DFT results

compound  space group  theory  remark  formation energy [eV per atom]
Zr<sub>5</sub>Zn  P4/mmm, no. 123  optB88-vdW  doubtful: it includes the strain energy of another functional's geometry  -0.08
SnPb5SeTeS4  Pm, #6  r2SCAN-L  doubtful: it includes the strain energy of another functional's geometry  -0.60
Ca<sub>6</sub>HfSe<sub>5</sub>S<sub>3</sub>  Fmm2, no. 42  PET-OMAD-S (machine-learned potential)  -  -1.97
Co3CuAl4  P4/mmm  PBEsol  -  -0.53
Hf<sub>3</sub>Cu<sub>4</sub>SiGe  P-6, no. 174  HSE06  doubtful: it includes the strain energy of another functional's geometry  -0.49
NiSiO<sub>3</sub>  C2/c, no. 15  HSE06  -  -2.33
Fe<sub>8</sub>Pt<sub>4</sub>NiPd  Amm2, no. 38  r²SCAN  doubtful: it includes the strain energy of another functional's geometry  -0.08
Cs<sub>2</sub>SnF<sub>6</sub>  Fm-3m, no. 225  PBEsol  -  -2.77
Ti<sub>4</sub>SiBi<sub>2</sub>  I4/mcm, no. 140  PBEsol  -  -0.53
AuInBi  P6<sub>3</sub>mc, no. 186  rev-vdW-DF2  doubtful: it includes the strain energy of another functional's geometry  -0.03
NaAlSe<sub>2</sub>  I-42d, no. 122  r²SCAN  -  -1.23
Pb<sub>2</sub>GeTe<sub>2</sub>Se  C2/c, no. 15  PBEsol  -  -0.29
Ag<sub>7</sub>Al  I4/mmm, no. 139  PET-OMat-S (machine-learned potential)  -  -0.04
YLuSb<sub>2</sub>O<sub>8</sub>  C2, no. 5  SevenNet-0 (machine-learned potential)  -  -2.42
CsKMnCl4Br2  I-4m2  LDA  doubtful: it includes the strain energy of another functional's geometry  -1.55
Ag<sub>6</sub>ZnO<sub>8</sub>  Fm-3m, no. 225  MACE-MPA-0 (machine-learned potential)  -  -0.33
CaCuAs  I41md  MACE-MPA-0 (machine-learned potential)  -  -0.77
BaCa3Sb2O  I4mm  PBEsol  -  -1.68
Ga<sub>2</sub>Ge<sub>2</sub>O<sub>7</sub>  C2/c, no. 15  WC  doubtful: it includes the strain energy of another functional's geometry  -1.71
Sn<sub>2</sub>SiGeO<sub>8</sub>  I-4m2, no. 119  HSE06  -  -1.88
Rb<sub>2</sub>WClI<sub>3</sub>Br<sub>2</sub>  Cm, no. 8  r²SCAN  -  -1.16
CaAlGaB<sub>2</sub>O<sub>7</sub>  R3c, no. 161  BEEF-vdW  doubtful: it includes the strain energy of another functional's geometry  -2.66
NbTeSe  Cm, no. 8  r2SCAN+D3(BJ)-ATM  -  -0.75
Ga<sub>3</sub>AlAs<sub>4</sub>  Amm2, no. 38  MACE-MPA-0 (machine-learned potential)  -  -0.39